First-principles data

## triclinic La₄Be₅B₁₁O₂₇F [P1]
HSE06 with spin-orbit coupling results
excess of the least direct gap over the band gap by HSE06 with spin-orbit coupling: 0.06 eV
narrowing of HSE06's band gap by spin-orbit coupling: -0.01 eV

## PbSe [Cmcm]
HSE06 with spin-orbit coupling results
excess of the least direct gap over the band gap by HSE06 with spin-orbit coupling: 0.06 eV
narrowing of HSE06's band gap by spin-orbit coupling: 0.45 eV

## orthorhombic GeSe
HSE06 with spin-orbit coupling results
excess of the least direct gap over the band gap by HSE06 with spin-orbit coupling: 0.00 eV
narrowing of HSE06's band gap by spin-orbit coupling: 0.03 eV

## monoclinic TeSe₂ [C2]
HSE06 with spin-orbit coupling results
excess of the least direct gap over the band gap by HSE06 with spin-orbit coupling: 0.07 eV
narrowing of HSE06's band gap by spin-orbit coupling: 0.06 eV

## t-ZrO₂
HSE06 with spin-orbit coupling results
excess of the least direct gap over the band gap by HSE06 with spin-orbit coupling: 0.08 eV
narrowing of HSE06's band gap by spin-orbit coupling: 0.00 eV

## SnTe [P63mc]
HSE06 with spin-orbit coupling results
excess of the least direct gap over the band gap by HSE06 with spin-orbit coupling: 0.15 eV
narrowing of HSE06's band gap by spin-orbit coupling: 0.31 eV

## orthorhombic PtSnSe [Pca2₁]
HSE06 with spin-orbit coupling results
excess of the least direct gap over the band gap by HSE06 with spin-orbit coupling: 0.20 eV
narrowing of HSE06's band gap by spin-orbit coupling: -0.02 eV